Calculated properties

HfS2 (P-3m1) with Nb on 2.08% of the Hf sites (3.1×10²⁰ cm⁻³), bulk layered crystal, periodic array of neutral dopants, at the undoped r2SCAN+rVV10 lattice, site symmetry 2/m, no spin-orbit coupling by LAK on r²SCAN+rVV10 geometries (remark: not checked against measurements; another form is close in energy, and other methods may prefer it) => computed average energy of the second-lowest majority-spin Nb d gap state above the VB edge 1.42 eV, computed bottom of the second-lowest majority-spin Nb d level in the gap (above the valence band edge) 1.29 eV, computed top of the second-lowest majority-spin Nb d level in the gap (above the valence band edge) 1.50 eV, fractional occupation of the second-lowest majority-channel Nb d level in the gap 0.0 %, share on Nb of the second-lowest majority-spin Nb d level in the gap 57 %
HfS₂ in space group P-3m1 doped to 6.2×10²⁰ cm⁻³ with Nb on the Hf sublattice (4.17% of sites), bulk layered crystal, periodic array of neutral dopants, at the undoped r2SCAN+rVV10 lattice, site symmetry 2/m, no spin-orbit coupling by TASK on r²SCAN+rVV10 geometries (remark: not checked against measurements; another form is close in energy, and other methods may prefer it) => computed average energy of the second-lowest majority-spin Nb d gap state above the VB edge 1.55 eV, computed bottom of the second-lowest majority-spin Nb d level in the gap (above the valence band edge) 1.46 eV, computed top of the second-lowest majority-spin Nb d level in the gap (above the valence band edge) 1.59 eV, fractional occupation of the second-lowest majority-channel Nb d level in the gap 0.0 %, share on Nb of the second-lowest majority-spin Nb d level in the gap 61 %